Within DLPNO-CCSD(T)/CBS//B3LYP-D4 plus ωB97M-V/SMD solvation, the aqueous oxidation of the Si-Si bond of SiH2(SiH3)-SiH3 (a cluster model of silicon) by H2O2 with F⁻ (+3 explicit H2O, [preassociated etchant] = 1 M, stepwise oxidation) (remark: this method missed its lab check) is found to have a free energy of the pre-reaction complex with respect to the isolated reactants at 25 °C of 25.5 kJ/mol, a ΔG(separated reactants → TS1) for Si-O formation with 2 H transfers at 25 °C of 86.0 kJ/mol, a Gibbs free energy of the intermediate (bond intact) relative to the separated reactants at 25 °C of 81.1 kJ/mol, a ΔG(TS2) vs. separated reactants (Si–O forming, Si–Si and O–O breaking, 4 H transfers, 25 °C) of 98.2 kJ/mol and a Gibbs energy ΔG of the post-reactive complex relative to the reactants at infinite separation (25 °C) of -480.8 kJ/mol.
Within LC-ωPBE-D3(BJ)/SMD//B3LYP-D4, aqueous-phase Si–N bond cleavage by H2O in the silicon nitride model cluster Si(OH)3-NH2 (in neat water with 2 additional explicit waters, associative route) (remark: this method missed its lab check) is found to have a free energy of the pre-reaction complex with respect to the isolated reactants at 25 °C of 11.9 kJ/mol, a ΔG(separated reactants → TS1) for Si-O formation with 2 H transfers at 25 °C of 54.8 kJ/mol, a relative Gibbs energy of the intermediate adduct (25 °C, separated reactants taken as zero) of -5.9 kJ/mol, a free energy of the second transition state (Si–N bond breaking) relative to the isolated reactants at 25 °C of 10.0 kJ/mol and a Gibbs energy ΔG of the post-reactive complex relative to the reactants at infinite separation (25 °C) of -33.7 kJ/mol.
Within LC-ωPBE-D3(BJ)/SMD//B3LYP-D4, Ge–Si bond oxidation in Ge(SiH3)(OH)2-SiH3 (SiGe cluster model) by aqueous H2O2 (explicit solvation by 4 extra waters, 1 molar etchant, oxidation in more than one elementary step) (remark: this method missed its lab check) is found to have a free energy of the pre-reaction complex with respect to the isolated reactants at 25 °C of 16.9 kJ/mol, a Gibbs free energy of the intermediate (bond intact) relative to the separated reactants at 25 °C of 81.4 kJ/mol, a Gibbs energy of the second transition state relative to the separated reactants (Ge-O forms, Ge-Si breaks, O-O breaks and 3 H transfers, 25 °C) of 123.0 kJ/mol and a Gibbs energy ΔG of the post-reactive complex relative to the reactants at infinite separation (25 °C) of -437.9 kJ/mol.
aqueous Si-Ge scission with HF as the etching species (SiHF2-GeH3 cluster for SiGe) (with 3 extra explicit water molecules and 1 M etchant, via an associative route) was studied in r2SCAN-D4/SMD//B3LYP-D4 (remark: this method missed its lab check), where its free energy of the pre-reaction complex with respect to the isolated reactants at 25 °C equals 29.5 kJ/mol, its ΔG(INT1, adduct) at 25 °C relative to separated reactants equals 13.7 kJ/mol, its free energy of the second transition state (Si–Ge bond breaking) relative to the isolated reactants at 25 °C equals 56.5 kJ/mol, its relative free energy of the bond-cleaved second intermediate bearing a new group on its center (25 °C, sum of isolated reactants set to zero) equals 39.0 kJ/mol, its G_rel of the 3rd TS (2 H transfers, T = 25 °C, separated reactants as reference) equals 45.0 kJ/mol and its Gibbs energy ΔG of the post-reactive complex relative to the reactants at infinite separation (25 °C) equals -85.1 kJ/mol.
Within ωB97M-V/SMD//B3LYP-D4, low-k OSG hydrolysis in water with H3PO4 assisting (cluster Si(CH3)(OH)2-OSiH3, Si-O bond broken) (with 3 extra explicit water molecules and 1 M etchant, via an associative route) (remark: this method missed its lab check) is found to have a free energy of the pre-reaction complex with respect to the isolated reactants at 25 °C of 16.7 kJ/mol, a Gibbs free energy of the first transition state (Si-O bond formation) relative to the separated reactants at 25 °C of 78.2 kJ/mol, a relative Gibbs energy of the intermediate adduct (25 °C, separated reactants taken as zero) of 77.4 kJ/mol, a Gibbs free energy of TS2 (Si–O bond cleavage with 2 H transfers) relative to the separated reactants at 25 °C of 94.3 kJ/mol and a Gibbs energy ΔG of the post-reactive complex relative to the reactants at infinite separation (25 °C) of 43.7 kJ/mol.
Within ωB97M-V/C-PCM//B3LYP-D4, HF2⁻-mediated Si–O bond breaking with NH4⁺ participation in the SiO2 model compound Si(OH)2F-OSiH3 in water (associative reaction path, 1 M etchant as a preformed complex, 3 added explicit waters) (remark: this method missed its lab check) is found to have a free energy of the pre-reaction complex with respect to the isolated reactants at 25 °C of 9.6 kJ/mol, a Gibbs energy of activation for TS1 measured from the separated reactants (Si-F formation and H transfer, 25 °C) of 29.7 kJ/mol, a relative Gibbs energy of the intermediate adduct (25 °C, separated reactants taken as zero) of 15.5 kJ/mol, a Gibbs free energy of TS2 (Si–O bond cleavage with H transfer) relative to the separated reactants at 25 °C of 39.7 kJ/mol and a Gibbs energy ΔG of the post-reactive complex relative to the reactants at infinite separation (25 °C) of -1.7 kJ/mol.
the aqueous cleavage of the Si-N bond of SiF3-NHSiH3 (a cluster model of silicon nitride) by HF with H3PO4 (3 further explicit waters, etchant at 1 mol/L, its parts already together, associative path) was studied in ωB97M-V/C-PCM//B3LYP-D4 (remark: this method missed its lab check), where its free energy of the pre-reaction complex with respect to the isolated reactants at 25 °C equals 32.4 kJ/mol, its Gibbs energy of activation for TS1 measured from the separated reactants (Si-F formation and H transfer, 25 °C) equals 48.4 kJ/mol, its ΔG(INT1, adduct) at 25 °C relative to separated reactants equals 14.1 kJ/mol, its free energy of the hydrogen-transfer transition state TS2 with respect to the isolated reactants at 25 °C equals 18.7 kJ/mol, its Gibbs free energy of the second intermediate (adduct) relative to the separated reactants at 25 °C equals -13.0 kJ/mol and its TS3 free energy referenced to the free reactants (Si-O bond making, 25 °C) equals -6.1 kJ/mol.
Within LC-ωPBE-D3(BJ)/SMD//B3LYP-D4, H3O⁺-assisted cleavage of the Si–O bond by H3PO4 in water for the Si(OH)2F-OSiH3 cluster model of SiO2 (associative reaction path, 1 M etchant as a preformed complex, 3 added explicit waters) (remark: this method missed its lab check) is found to have a free energy of the pre-reaction complex with respect to the isolated reactants at 25 °C of 22.3 kJ/mol, a Gibbs free energy of the first transition state (Si-O bond formation) relative to the separated reactants at 25 °C of 40.2 kJ/mol, a ΔG(INT1, adduct) at 25 °C relative to separated reactants of 20.1 kJ/mol, a Gibbs free energy of the second intermediate (adduct) relative to the separated reactants at 25 °C of 59.7 kJ/mol and a Gibbs energy ΔG of the post-reactive complex relative to the reactants at infinite separation (25 °C) of 28.0 kJ/mol.
Within LC-ωPBE-D3(BJ)/SMD//B3LYP-D4, the aqueous cleavage of the Si-O bond of Si(CH2NH2)(OH)2-OSiH3 (a cluster model of a low-k film or a silane's monolayer) by water (in neat water with 3 additional explicit waters, associative route) (remark: this method missed its lab check) is found to have a free energy of the pre-reaction complex with respect to the isolated reactants at 25 °C of -22.0 kJ/mol, a Gibbs energy of activation for TS1 measured from the separated reactants (Si-O formation and H transfer, 25 °C) of 31.6 kJ/mol, a relative Gibbs energy of the intermediate adduct (25 °C, separated reactants taken as zero) of -5.7 kJ/mol, a free energy of the second transition state (Si–O bond breaking) relative to the isolated reactants at 25 °C of 21.2 kJ/mol and a Gibbs energy ΔG of the post-reactive complex relative to the reactants at infinite separation (25 °C) of -16.1 kJ/mol.
Within PBE0-D3(BJ)/SMD//B3LYP-D4, the aqueous cleavage of the Si-H bond of Si(OSiH3)3-H (a cluster model of silicon's native oxide) by F⁻ with NH4⁺ (associative reaction path, 1 M etchant as a preformed complex, 3 added explicit waters) (remark: this method missed its lab check) is found to have a free energy of the pre-reaction complex with respect to the isolated reactants at 25 °C of 27.7 kJ/mol, a Gibbs free energy of the first transition state (Si-F bond formation) relative to the separated reactants at 25 °C of 43.9 kJ/mol, a relative Gibbs energy of the intermediate adduct (25 °C, separated reactants taken as zero) of 35.5 kJ/mol, a G_rel of TS2 (Si-H scission, 2 H transfers, T = 25 °C, isolated reactants as zero) of 72.3 kJ/mol and a Gibbs energy ΔG of the post-reactive complex relative to the reactants at infinite separation (25 °C) of -43.2 kJ/mol.
Within PBE0-D3(BJ)/SMD//B3LYP-D4, the aqueous cleavage of the Si-N bond of Si(NH2)2F-NHSiH3 (a cluster model of silicon nitride) by water (3 further explicit waters, in pure water, associative path) (remark: this method missed its lab check) is found to have a free energy of the pre-reaction complex with respect to the isolated reactants at 25 °C of 10.8 kJ/mol, a Gibbs free energy of the first transition state (Si-O bond formation) relative to the separated reactants at 25 °C of 39.8 kJ/mol, a ΔG(INT1, adduct) at 25 °C relative to separated reactants of 36.6 kJ/mol, a ΔG(TS2, 3 H transfers) vs. separated reactants at 25 °C of 51.1 kJ/mol, a Gibbs free energy of the second intermediate (adduct) relative to the separated reactants at 25 °C of -26.2 kJ/mol and a ΔG‡ for H transfer via TS3 measured from the separated reactants at 25 °C of 20.4 kJ/mol.
Within r2SCAN-D4/SMD//B3LYP-D4, the breaking of the B-O bond in a cluster model of B2O3, B(OH)2-OB(OH)2, on reaction with HF2⁻ in the aqueous phase (with 3 extra explicit water molecules and 1 M etchant, via an associative route) (remark: this method missed its lab check) is found to have a free energy of the pre-reaction complex with respect to the isolated reactants at 25 °C of 0.5 kJ/mol, a Gibbs energy of activation for TS1 measured from the separated reactants (B-F formation and H transfer, 25 °C) of 34.7 kJ/mol, a relative Gibbs energy of the intermediate adduct (25 °C, separated reactants taken as zero) of 4.9 kJ/mol, a Gibbs free energy of TS2 (B–O bond cleavage with H transfer) relative to the separated reactants at 25 °C of 31.5 kJ/mol and a Gibbs energy ΔG of the post-reactive complex relative to the reactants at infinite separation (25 °C) of -12.0 kJ/mol.
the aqueous cleavage of the Ge-Ge bond of Ge(OGeH3)3-GeH3 (a cluster model of germanium under its native oxide) by water (in neat water with 3 additional explicit waters, associative route) was studied in ωB97M-V/C-PCM//B3LYP-D4 (remark: this method missed its lab check), where its free energy of the pre-reaction complex with respect to the isolated reactants at 25 °C equals 30.3 kJ/mol, its ΔG(INT1, adduct) at 25 °C relative to separated reactants equals 95.5 kJ/mol, its free energy of the Ge–Ge cleavage transition state TS2 at 25 °C relative to the reactants at infinite separation equals 167.6 kJ/mol, its relative free energy of the bond-cleaved second intermediate bearing a new group on its center (25 °C, sum of isolated reactants set to zero) equals 158.5 kJ/mol, its G_rel of the 3rd TS (2 H transfers, T = 25 °C, separated reactants as reference) equals 157.4 kJ/mol and its Gibbs energy ΔG of the post-reactive complex relative to the reactants at infinite separation (25 °C) equals 18.5 kJ/mol.
the aqueous oxidation of the Si-Si bond of SiH2(OH)-SiH2F (a cluster model of silicon) by H2O2 (3 further explicit waters, etchant at 1 mol/L, multistep oxidation) was studied in PBE0-D3(BJ)/SMD//B3LYP-D4 (remark: this method missed its lab check), where its free energy of the pre-reaction complex with respect to the isolated reactants at 25 °C equals 16.0 kJ/mol, its Gibbs free energy of the intermediate (bond intact) relative to the separated reactants at 25 °C equals 25.8 kJ/mol, its ΔG(TS2) vs. separated reactants (Si–O forming, Si–Si and O–O breaking, 2 H transfers, 25 °C) equals 51.7 kJ/mol and its Gibbs energy ΔG of the post-reactive complex relative to the reactants at infinite separation (25 °C) equals -535.4 kJ/mol.
the splitting of the Si–Si bond of the SiGe model cluster SiH(GeH3)(SiH3)-SiH3 in water with OH⁻ as the etching species (with 3 extra explicit water molecules and 1 M etchant, via an associative route) was studied in ωB97M-V/C-PCM//B3LYP-D4 (remark: this method missed its lab check), where its free energy of the pre-reaction complex with respect to the isolated reactants at 25 °C equals 45.2 kJ/mol, its Gibbs free energy of the first transition state (Si-O bond formation) relative to the separated reactants at 25 °C equals 42.5 kJ/mol, its ΔG(INT1, adduct) at 25 °C relative to separated reactants equals 12.8 kJ/mol, its free energy of the Si–Si cleavage transition state TS2 at 25 °C relative to the reactants at infinite separation equals 51.0 kJ/mol, its relative free energy of the bond-cleaved second intermediate bearing a new group on its center (25 °C, sum of isolated reactants set to zero) equals 40.8 kJ/mol and its Gibbs energy ΔG of the post-reactive complex relative to the reactants at infinite separation (25 °C) equals -56.2 kJ/mol.
Within LC-ωPBE-D3(BJ)/SMD//B3LYP-D4, the aqueous cleavage of the Si-H bond of SiH(GeH3)F-H (a cluster model of SiGe) by OH⁻ (3 further explicit waters, etchant at 1 mol/L, associative path) (remark: this method missed its lab check) is found to have a free energy of the pre-reaction complex with respect to the isolated reactants at 25 °C of 35.1 kJ/mol, a ΔG(INT1, adduct) at 25 °C relative to separated reactants of -19.2 kJ/mol, a relative free energy of the bond-cleaved second intermediate bearing a new group on its center (25 °C, sum of isolated reactants set to zero) of 16.6 kJ/mol and a Gibbs energy ΔG of the post-reactive complex relative to the reactants at infinite separation (25 °C) of -91.4 kJ/mol.